Computed values

| compound | space group | system | theory | result | measured |
|---|---|---|---|---|---|
| Ba2Pr2Bi3 | R-3m | - | r²SCAN+rVV10 | ρ 6.51 g/cm³; energy relative to the most stable decomposition products 127 meV/atom; D(E_F) 0.09 per eV per atom | - |
| ZrCl3 | No. 193 | - | r²SCAN+D3 | ρ 3.10 g/cm³; energy relative to the most stable decomposition products 6 meV/atom | ZrCl3 (phase not stated): density 3.05 g/cm³ |
| Y3Ga3Ti2O12 | No. 230 | - | r2SCAN meta-GGA | ρ 5.33 g/cm³; energy relative to the most stable decomposition products 62 meV/atom; cohesive energy (E_coh) 6.28 eV/atom | - |
| RaSnO3 | No. 194 | - | r²SCAN+rVV10 | ρ 8.67 g/cm³; energy relative to the most stable decomposition products 7 meV/atom; cohesive energy (E_coh) 5.20 eV/atom | - |
| CaWMo2S4 | P-1 | - | r²SCAN+rVV10 | ρ 5.95 g/cm³; cohesive energy (E_coh) 5.46 eV/atom | - |
| Ti13P2S27 | No. 143 | no spin | HSE06+D3 | ρ 3.44 g/cm³ | - |
| MnSn3O8 | No. 65 | - | r²SCAN+rVV10 | ρ 6.62 g/cm³; energy relative to the most stable decomposition products 39 meV/atom; cohesive energy (E_coh) 5.00 eV/atom | - |
| MgSc8In22TcS48 | No. 1 | - | r2SCAN meta-GGA | ρ 4.32 g/cm³; energy relative to the most stable decomposition products 57 meV/atom; cohesive energy (E_coh) 4.03 eV/atom | - |
| W3MoS8 | No. 187 | - | r²SCAN+rVV10 | ρ 6.91 g/cm³; energy relative to the most stable decomposition products 0 meV/atom; cohesive energy (E_coh) 5.59 eV/atom | - |
| KAu2Sn2 | I4/mmm | - | r²SCAN+rVV10 | ρ 8.55 g/cm³; energy relative to the most stable decomposition products 41 meV/atom; cohesive energy (E_coh) 3.36 eV/atom; D(E_F) 0.44 per eV per atom | - |
| MgNi2O4 | No. 51 | - | r²SCAN+U | ρ 4.90 g/cm³; energy relative to the most stable decomposition products 11 meV/atom | - |
| MgCuGa2 | No. 62 | - | r2SCAN meta-GGA | ρ 5.82 g/cm³; energy relative to the most stable decomposition products 50 meV/atom; cohesive energy (E_coh) 2.96 eV/atom; D(E_F) 0.25 per eV per atom | - |
| FeGa3O6 | No. 11 | - | r²SCAN+U | ρ 5.63 g/cm³; energy relative to the most stable decomposition products 29 meV/atom | - |
| Ti3Sn8GeO16 | No. 21 | - | r2SCAN meta-GGA | ρ 5.54 g/cm³; energy relative to the most stable decomposition products 40 meV/atom; cohesive energy (E_coh) 5.23 eV/atom | - |
| TaNb2N3 | No. 155 | - | r2SCAN meta-GGA | ρ 10.45 g/cm³; cohesive energy (E_coh) 7.20 eV/atom; D(E_F) 0.041 per eV per atom | - |
| Ni8Sn4AsTe7 | No. 186 | - | r2SCAN meta-GGA | ρ 7.58 g/cm³; energy relative to the most stable decomposition products 40 meV/atom; cohesive energy (E_coh) 3.66 eV/atom; D(E_F) 0.70 per eV per atom | - |